Relaxed structures from a DFT study of Ga on Si's site at the perfect screw dislocation in SiC (F-43m)

They can include metastable forms and reference structures, such as a clean host or a free molecule. Learned potentials proposed many of the starting structures, and made any amorphous part.

The defect in the dipole's cell (C288GaSi287, net moment 1 μB), relaxed in r2SCAN:
576
Lattice="16.3671 -15.1168 1.5399 15.8743 15.1168 -1.5401 0 0 12.3218" pbc="T T T"
Si 23.153 7.871 -0.749
C 10.641 7.188 -0.561
C 21.359 7.277 -0.592
Si 10.643 5.304 -0.514
Si 12.422 7.83 -0.459
Si 19.55 10.425 -0.46
C 14.235 4.708 -0.38
C 19.58 4.763 -0.442
Si 16.01 5.357 -0.377
C 16 7.244 -0.409
Si 17.778 7.892 -0.44
C 12.419 9.716 -0.429
C 17.769 9.78 -0.397
Si 14.192 10.365 -0.362
Si 14.263 2.821 -0.272
C 14.174 12.251 -0.251
Si 15.937 12.91 -0.221
C 10.923 -0.393 0.049
Si 31.343 0.307 0.019
C 15.881 14.796 -0.027
Si 4.423 0.369 0.068
C 19.687 -2.844 0.289
Si 10.876 -2.281 0.296
C 4.374 2.248 0.298
Si 27.688 2.783 0.323
C 25.909 2.122 0.411
C 9.127 -2.991 0.523
Ga 21.549 -2.152 0.466
Si 6.147 2.868 0.505
Si 9.094 -4.818 0.601
C 6.143 4.753 0.586
C 23.4 -5.346 0.678
Si 24.063 5.348 0.692
C 24.064 7.234 0.737
C 7.283 -5.362 0.84
Si 7.938 5.337 0.82
C 7.943 7.226 0.779
Si 25.185 -4.742 0.919
C 22.26 4.787 0.918
Si 9.736 7.827 0.935
C 25.171 -2.818 0.995
Si 22.26 2.926 0.992
Si 20.463 7.907 0.986
C 20.459 9.798 1.034
Si 5.422 -2.137 1.144
C 8.27 -0.462 1.121
C 9.805 2.143 1.077
C 11.552 4.683 1.07
Si 13.331 5.326 1.135
Si 18.684 5.384 1.108
C 13.321 7.213 1.099
C 18.679 7.271 1.083
Si 15.099 7.861 1.132
Si 11.517 10.344 1.097
C 3.649 -2.799 1.201
Si 26.958 -2.248 1.219
C 20.491 2.261 1.209
Si 11.576 2.795 1.18
C 16.908 4.737 1.172
C 15.089 9.747 1.17
Si 16.864 10.397 1.17
C 15.164 2.194 1.305
Si 16.931 2.849 1.277
C 16.837 12.284 1.284
Si 20.488 0.357 1.433
C 26.853 -0.372 1.457
C 18.753 -0.296 1.524
Si 1.753 0.339 1.549
Si 9.947 0.265 1.462
Si 15.225 0.307 1.508
Si 28.656 0.282 1.546
C 13.473 -0.351 1.556
C 5.318 -0.257 1.577
C 15.411 -12.923 1.748
Si 13.517 -2.237 1.747
Si 17.177 -12.267 1.772
C 17.068 -2.836 1.771
Si 18.838 -2.187 1.774
C 28.603 2.163 1.808
Si 3.475 2.875 1.841
C 17.154 -10.381 1.878
Si 13.575 -9.794 1.915
Si 18.93 -9.735 1.942
Si 15.343 -7.259 1.919
C 15.331 -5.373 1.883
Si 17.106 -4.723 1.881
C 11.753 -2.889 1.852
C 11.793 -10.44 1.98
C 13.565 -7.907 1.954
C 18.924 -7.849 1.968
C 20.707 -5.319 2.019
Si 11.763 -4.773 1.957
Si 8.18 -2.25 2.009
Si 9.984 -7.286 2.12
Si 20.707 -7.207 2.067
C 9.984 -5.407 2.121
Si 6.998 0.444 2.107
C 7.053 2.308 2.098
Si 24.98 2.803 2.094
Si 22.51 -4.715 2.18
C 22.584 -2.853 2.156
C 24.98 4.695 2.159
Si 23.155 7.879 2.331
Si 6.376 -4.696 2.443
C 8.858 4.695 2.434
C 26.106 -5.409 2.476
C 6.385 -2.794 2.539
Si 23.124 0.435 2.473
C 23.175 2.304 2.489
Si 8.859 2.803 2.497
Si 21.363 5.394 2.5
C 10.636 7.205 2.521
C 21.362 7.278 2.492
Si 24.323 -2.265 2.612
C 19.582 4.763 2.64
Si 10.645 5.314 2.566
Si 12.42 7.837 2.621
Si 17.777 7.889 2.641
Si 19.548 10.42 2.62
C 27.877 -2.888 2.742
Si 19.595 2.876 2.748
C 14.231 4.703 2.7
Si 16.007 5.354 2.703
C 15.998 7.241 2.671
C 12.412 9.724 2.651
C 17.768 9.776 2.682
Si 14.188 10.37 2.719
Si 2.728 -2.176 2.807
Si 29.64 -2.235 2.845
C 12.481 2.16 2.782
C 17.83 2.225 2.837
Si 14.255 2.814 2.809
C 14.165 12.257 2.831
Si 15.93 12.912 2.861
C 21.444 -0.268 3.001
C 29.595 -0.35 3.034
Si 12.534 0.278 3.045
Si 17.875 0.336 3.035
C 10.731 -0.376 3.134
C 2.63 -0.293 3.057
C 16.127 -0.321 3.076
Si 26.07 0.266 3.131
Si 31.347 0.308 3.08
Si 4.365 0.359 3.141
C 15.868 14.798 3.057
C 18.076 -12.892 3.29
Si 14.502 -12.3 3.321
C 14.415 -2.866 3.305
Si 16.176 -2.208 3.273
C 14.478 -10.412 3.431
Si 16.254 -9.762 3.427
C 18.015 -5.339 3.449
Si 14.437 -4.752 3.415
C 19.776 -2.802 3.384
Si 10.833 -2.252 3.376
C 4.372 2.249 3.38
Si 27.697 2.796 3.413
C 19.827 -10.359 3.49
C 16.244 -7.874 3.46
Si 12.669 -7.285 3.512
Si 18.024 -7.227 3.49
C 12.664 -5.401 3.483
Si 19.798 -4.694 3.511
Si 21.556 -2.149 3.463
C 24.398 -0.466 3.471
C 25.927 2.145 3.515
Si 10.893 -9.808 3.567
Si 21.607 -9.728 3.631
C 10.889 -7.925 3.615
C 21.607 -7.849 3.641
C 9.045 -2.82 3.599
Si 6.136 2.922 3.596
Si 9.064 -4.743 3.678
C 6.139 4.782 3.674
Si 23.402 -7.259 3.811
C 23.414 -5.387 3.773
Si 24.058 5.34 3.771
C 24.062 7.229 3.814
C 7.279 -5.345 3.922
Si 7.942 5.34 3.905
C 7.946 7.223 3.867
Si 25.219 -4.826 4.002
C 22.264 4.754 4.004
Si 9.738 7.825 4.036
C 25.266 -2.998 4.088
Si 22.269 2.866 4.08
Si 20.458 7.905 4.066
C 20.452 9.791 4.116
Si 5.423 -2.158 4.222
C 9.785 2.116 4.179
C 11.546 4.674 4.151
Si 13.328 5.322 4.215
Si 18.682 5.382 4.189
C 13.319 7.211 4.177
C 18.676 7.268 4.163
Si 15.099 7.86 4.212
C 15.089 9.748 4.248
Si 11.518 10.338 4.192
Si 16.866 10.399 4.249
C 3.649 -2.81 4.28
Si 27.005 -2.282 4.304
C 20.496 2.246 4.286
Si 11.566 2.78 4.267
C 16.907 4.735 4.251
C 15.163 2.193 4.382
Si 16.929 2.848 4.357
C 16.84 12.287 4.361
C 27.047 -0.393 4.545
Si 20.546 0.364 4.51
C 13.471 -0.354 4.604
C 5.259 -0.291 4.633
C 18.782 -0.288 4.604
Si 1.75 0.34 4.64
Si 15.221 0.305 4.57
Si 28.74 0.279 4.629
Si 6.979 0.416 4.623
Si 9.9 0.24 4.72
C 15.411 -12.923 4.825
Si 17.177 -12.267 4.85
C 17.087 -2.831 4.849
Si 13.512 -2.24 4.816
C 11.748 -2.895 4.909
Si 18.856 -2.171 4.86
C 28.622 2.163 4.888
Si 3.474 2.875 4.925
C 17.155 -10.381 4.958
Si 13.578 -9.789 4.998
Si 18.93 -9.736 5.021
C 13.568 -7.902 5.037
C 18.923 -7.85 5.048
Si 15.347 -7.255 5.001
C 15.337 -5.368 4.965
Si 11.761 -4.778 5.026
Si 17.113 -4.718 4.963
C 11.799 -10.432 5.065
Si 20.706 -7.216 5.145
C 20.701 -5.33 5.098
C 22.495 -2.829 5.135
C 24.388 -0.473 5.148
Si 9.982 -7.29 5.182
C 9.981 -5.409 5.17
Si 22.491 -4.717 5.231
C 7.043 2.239 5.157
Si 24.961 2.798 5.176
C 24.97 4.693 5.241
Si 8.173 -2.301 5.266
Si 23.152 7.87 5.412
Si 6.366 -4.71 5.532
Si 24.3 -2.303 5.496
C 8.85 4.686 5.514
C 26.107 -5.414 5.592
C 6.366 -2.822 5.641
C 8.263 -0.472 5.607
C 23.164 2.241 5.592
Si 8.839 2.794 5.577
Si 10.643 5.302 5.649
Si 21.359 5.395 5.57
C 10.642 7.186 5.602
C 21.359 7.275 5.568
C 19.58 4.759 5.718
Si 12.423 7.829 5.703
Si 17.778 7.892 5.721
C 12.419 9.714 5.734
Si 19.55 10.425 5.7
C 27.877 -2.896 5.85
Si 19.595 2.873 5.822
C 14.235 4.708 5.78
Si 16.01 5.357 5.783
C 15.999 7.244 5.752
C 17.769 9.78 5.763
Si 14.193 10.365 5.8
Si 2.733 -2.17 5.886
Si 29.638 -2.238 5.94
C 12.498 2.163 5.863
C 17.827 2.225 5.916
Si 14.262 2.821 5.888
C 14.174 12.251 5.912
Si 15.937 12.91 5.941
Si 26.023 0.242 6.032
C 29.595 -0.353 6.148
C 2.66 -0.286 6.141
C 21.38 -0.291 6.111
Si 12.617 0.278 6.123
Si 17.87 0.338 6.106
Si 23.101 0.418 6.126
C 15.881 14.796 6.134
C 10.922 -0.393 6.209
C 16.113 -0.32 6.151
Si 31.343 0.307 6.179
Si 4.423 0.369 6.229
Si 16.177 -2.206 6.35
C 18.074 -12.891 6.371
Si 14.51 -12.295 6.403
C 14.409 -2.861 6.382
C 14.482 -10.409 6.512
Si 16.257 -9.76 6.508
C 16.246 -7.874 6.541
C 18.016 -5.341 6.53
Si 14.434 -4.748 6.494
C 19.77 -2.81 6.471
Si 10.875 -2.281 6.457
Si 21.542 -2.156 6.536
C 4.374 2.249 6.459
Si 27.688 2.782 6.484
C 19.828 -10.356 6.571
Si 10.887 -9.804 6.647
Si 12.665 -7.281 6.593
Si 18.025 -7.227 6.571
C 12.657 -5.394 6.564
Si 19.796 -4.697 6.592
C 25.907 2.118 6.573
Si 21.607 -9.72 6.721
C 10.88 -7.913 6.696
C 21.608 -7.838 6.726
C 9.126 -2.991 6.684
Si 6.147 2.868 6.666
C 6.143 4.754 6.747
C 23.403 -5.349 6.841
Si 9.093 -4.819 6.761
Si 23.403 -7.242 6.888
Si 24.062 5.346 6.853
C 7.943 7.226 6.941
C 24.064 7.233 6.898
C 7.283 -5.363 7.001
Si 7.937 5.336 6.982
Si 25.187 -4.745 7.081
C 22.259 4.785 7.078
Si 9.737 7.826 7.098
Si 20.462 7.907 7.146
C 25.169 -2.822 7.16
C 9.805 2.143 7.238
Si 22.257 2.925 7.152
C 11.552 4.682 7.232
C 18.678 7.272 7.243
C 20.459 9.798 7.194
Si 5.421 -2.137 7.305
C 8.27 -0.462 7.282
Si 11.576 2.794 7.341
C 16.908 4.737 7.332
Si 13.331 5.326 7.297
Si 18.684 5.385 7.267
C 13.322 7.213 7.26
Si 15.1 7.86 7.294
C 15.09 9.747 7.331
Si 11.518 10.342 7.26
Si 16.865 10.397 7.331
C 3.649 -2.799 7.362
Si 26.957 -2.251 7.38
C 20.492 2.253 7.366
Si 16.93 2.849 7.438
C 16.837 12.284 7.445
C 15.163 2.194 7.465
C 26.855 -0.375 7.619
Si 9.947 0.265 7.624
Si 20.484 0.362 7.602
C 13.472 -0.351 7.716
C 5.317 -0.256 7.737
C 18.75 -0.292 7.689
Si 1.753 0.34 7.71
Si 15.224 0.307 7.669
Si 28.657 0.281 7.706
C 15.411 -12.922 7.908
Si 17.177 -12.266 7.932
C 17.082 -2.833 7.927
Si 13.516 -2.237 7.906
Si 18.848 -2.175 7.944
C 17.155 -10.379 8.039
C 15.335 -5.37 8.043
Si 17.111 -4.719 8.043
C 11.752 -2.889 8.011
C 28.603 2.162 7.969
Si 3.475 2.875 8.002
C 11.792 -10.441 8.141
Si 13.575 -9.794 8.076
Si 18.93 -9.733 8.102
C 13.566 -7.906 8.115
C 18.925 -7.846 8.129
Si 15.345 -7.257 8.08
Si 11.763 -4.773 8.118
Si 20.708 -7.207 8.228
C 20.706 -5.317 8.181
C 22.508 -2.79 8.211
Si 8.18 -2.25 8.17
Si 9.983 -7.286 8.281
C 9.984 -5.407 8.281
Si 22.496 -4.693 8.315
Si 6.998 0.444 8.267
C 7.053 2.308 8.259
Si 24.981 2.806 8.255
C 24.98 4.697 8.32
Si 23.155 7.88 8.492
C 26.105 -5.41 8.638
Si 6.376 -4.696 8.604
Si 23.118 0.448 8.642
C 23.175 2.312 8.65
C 8.858 4.696 8.595
C 6.385 -2.794 8.699
Si 24.3 -2.246 8.746
Si 8.86 2.803 8.658
Si 10.645 5.314 8.728
Si 21.362 5.396 8.659
C 10.637 7.205 8.682
C 21.362 7.279 8.652
C 19.581 4.767 8.798
C 15.999 7.241 8.832
Si 12.42 7.836 8.783
Si 17.777 7.889 8.801
C 12.412 9.723 8.813
C 17.769 9.776 8.843
Si 19.548 10.42 8.78
C 27.875 -2.89 8.904
C 12.481 2.159 8.944
Si 19.594 2.884 8.902
C 14.231 4.702 8.861
Si 16.008 5.354 8.864
Si 14.189 10.369 8.88
Si 2.728 -2.175 8.968
Si 29.641 -2.235 9.008
C 17.829 2.227 8.997
Si 14.256 2.814 8.97
C 14.165 12.256 8.992
Si 15.931 12.912 9.022
C 29.594 -0.35 9.196
C 2.63 -0.293 9.218
C 16.123 -0.321 9.235
C 21.437 -0.251 9.164
Si 12.534 0.278 9.206
Si 17.871 0.338 9.198
Si 31.347 0.308 9.241
C 15.867 14.798 9.218
C 10.731 -0.376 9.295
Si 26.07 0.269 9.288
Si 4.365 0.36 9.302
Si 16.176 -2.208 9.43
C 18.076 -12.891 9.45
Si 14.502 -12.301 9.482
C 14.414 -2.866 9.46
C 19.771 -2.797 9.549
Si 10.833 -2.252 9.536
C 4.372 2.25 9.54
C 14.478 -10.412 9.592
Si 16.254 -9.761 9.588
C 16.245 -7.874 9.621
C 12.664 -5.401 9.643
C 18.015 -5.337 9.611
Si 14.437 -4.751 9.575
Si 21.541 -2.127 9.614
C 24.394 -0.459 9.626
Si 27.698 2.797 9.573
C 19.827 -10.358 9.65
Si 10.894 -9.807 9.727
Si 12.669 -7.285 9.673
Si 18.024 -7.226 9.653
Si 19.796 -4.688 9.675
C 25.928 2.147 9.675
Si 21.606 -9.728 9.792
C 10.889 -7.925 9.776
C 21.606 -7.846 9.803
Si 9.064 -4.743 9.839
C 9.044 -2.82 9.76
Si 6.136 2.923 9.757
C 6.138 4.783 9.834
C 23.406 -5.366 9.914
Si 24.059 5.344 9.932
Si 23.397 -7.254 9.967
C 7.943 7.231 10.023
C 24.063 7.232 9.974
C 7.279 -5.344 10.082
Si 7.941 5.343 10.064
Si 25.215 -4.818 10.161
C 25.253 -2.988 10.227
Si 22.27 2.876 10.242
C 22.265 4.762 10.164
Si 9.737 7.828 10.195
Si 20.458 7.906 10.227
C 9.785 2.116 10.34
C 11.546 4.674 10.312
Si 18.682 5.384 10.348
C 13.32 7.211 10.338
C 18.676 7.27 10.324
C 20.452 9.791 10.277
C 3.649 -2.81 10.44
Si 5.423 -2.158 10.383
C 20.491 2.268 10.438
Si 11.566 2.78 10.428
C 16.908 4.737 10.413
Si 13.329 5.322 10.376
Si 15.1 7.86 10.373
C 15.09 9.747 10.409
Si 11.516 10.34 10.351
Si 16.866 10.399 10.409
Si 27.004 -2.274 10.463
C 15.164 2.194 10.543
Si 16.93 2.849 10.517
C 16.84 12.286 10.522
C 27.044 -0.39 10.704
Si 15.221 0.305 10.731
Si 20.534 0.392 10.669
C 13.47 -0.354 10.765
C 5.259 -0.291 10.794
C 18.776 -0.286 10.762
Si 1.75 0.339 10.801
Si 28.74 0.281 10.79
Si 6.979 0.417 10.784
Si 9.901 0.24 10.881
C 15.411 -12.923 10.985
Si 17.177 -12.268 11.011
C 17.072 -2.831 11.001
Si 13.512 -2.24 10.975
Si 18.843 -2.177 11.03
C 28.621 2.163 11.049
C 17.154 -10.382 11.119
C 15.333 -5.37 11.125
Si 17.108 -4.719 11.125
C 11.748 -2.895 11.069
Si 3.474 2.875 11.086
C 11.799 -10.432 11.225
Si 13.578 -9.789 11.159
Si 18.929 -9.736 11.182
C 13.567 -7.903 11.198
C 18.922 -7.852 11.209
Si 15.345 -7.257 11.162
Si 11.761 -4.777 11.186
C 22.543 -2.835 11.18
Si 9.982 -7.288 11.343
Si 20.703 -7.216 11.309
C 9.981 -5.408 11.33
C 20.696 -5.329 11.259
C 24.387 -0.461 11.299
C 7.043 2.239 11.317
Si 24.965 2.809 11.337
Si 22.479 -4.71 11.393
Si 8.174 -2.301 11.427
C 24.974 4.701 11.402
C 26.103 -5.408 11.749
Si 6.366 -4.709 11.693
Si 24.299 -2.284 11.658
C 23.177 2.261 11.749
Si 8.839 2.795 11.736
C 8.85 4.688 11.673
Si 21.36 5.397 11.732
C 6.366 -2.821 11.802
C 8.263 -0.472 11.768
C 27.873 -2.894 12.007
Si 2.733 -2.17 12.047
C 12.499 2.163 12.025
Si 19.593 2.878 11.983
Si 29.638 -2.238 12.1
C 17.827 2.226 12.077
C 21.381 -0.188 12.23
Si 26.023 0.249 12.194
C 29.593 -0.353 12.308
C 2.66 -0.286 12.302
C 16.112 -0.32 12.313
Si 12.617 0.278 12.284
Si 17.87 0.337 12.265
Si 23.1 0.44 12.276
C 18.074 -12.891 12.532
C 14.406 -2.862 12.543
Si 16.172 -2.207 12.509
Si 14.51 -12.296 12.563
C 14.481 -10.411 12.672
C 19.828 -10.357 12.732
Si 16.254 -9.763 12.669
C 16.242 -7.88 12.702
Si 18.018 -7.234 12.733
C 12.656 -5.394 12.725
C 18.003 -5.357 12.691
Si 14.432 -4.749 12.655
Si 10.889 -9.8 12.808
Si 12.665 -7.28 12.754
Si 19.777 -4.697 12.754
Si 21.606 -9.72 12.882
C 10.881 -7.91 12.856
C 21.608 -7.838 12.886
Si 23.401 -7.239 13.048
